Calculated properties

## ordered Cs0.75K0.25 (Fm-3m, cubic)
WC results
remark: doubtful: the pseudopotential, basis or grid may have caused an error
volume: 76.3 Å³/atom

## BeTiNi2 (P4/mmm)
TPSS results
remark: doubtful: it includes the strain energy of another functional's geometry
formation energy: -0.39 eV/atom

## La2Al2I (P63/mmc, hexagonal), neutral La-on-Al antisite defect (LaAl), 30-atom supercell
GGA-PBE results
density of states within about 0.4 eV of the Fermi level: 0.482 states/eV per atom

## TaMoS2Se2 (P3m1), Cl substituting for Se (next to 3 Mo), 1 in 8
LDA results
remark: doubtful: it includes the strain energy of another functional's geometry
substitution energy: 0.09 eV

## InAlO3 (P63/mmc), (10-10) surface, 8.5 Å film
PBEsol+D3 results
ionization potential: 5.86 eV

## Au2InGa2, (0001) film, about 13 Å thick (on the ordered crystal's own axes), with Ge for the outermost Ga
GGA-PBEsol results
work function: 4.35 eV

## In3Ga2AlP6(100) (C2, monoclinic), 12.0 Å slab
GGA-PBE results
ionization potential: 5.30 eV

## LaFeSi (P4/nmm, tetragonal)
PET-OMat-S (machine-learned potential) results
formation energy: -0.58 eV/atom

## NbAlN2 (P-3m1, trigonal)
LDA results
volume: 9.3 Å³/atom

## Hg3Zn3S5Se (P3m1, trigonal), substitutional In impurity at the Zn site (InZn) (site 3 of 3), substitution level 1/9
SevenNet-l3i5 (machine-learned potential) results
substitution energy: 0.41 eV

## HfTa2NbC3 (R3m, rhombohedral), neutral vacancy on the Ta sublattice (VTa) (6-fold site), 28-atom supercell
GGA-PBE results
density of states within about 0.4 eV of the Fermi level: 0.360 states/eV per atom

## ordered InSe0.75S0.25 (C2/m, monoclinic)
r2SCAN+D3(BJ) results
electron effective mass: 0.13 m_e

## MgCu2-type LuAl2
GGA-PBEsol results
density of states within about 0.4 eV of the Fermi level: 0.503 states/eV per atom

## Co2Pd (I4/mmm)
GGA-PBE results
magnetic moment: 1.29 μB/atom

## half-Heusler TiFeSb(110), 6.2 Å slab
GGA-PBEsol results
density of states within about 0.2 eV of the Fermi level: 0.881 states/eV per atom
spin polarisation near the Fermi level: -31.24 %
largest spin moment on one atom: 1.570 μB

## Rb (rubidium) (P1, triclinic), neutral lattice vacancy (VRb) (site 1 of 8), 24-atom supercell
r²SCAN results
density of states within about 0.4 eV of the Fermi level: 0.845 states/eV per atom